Simulation summary

orthorhombic Cu₂GeSiZr [No. 63] by DFT-PBEsol (remark: doubtful: it relaxed to a cell whose proportions differ from the given one's by over 8%) => atomic volume 14.6 Å3/atom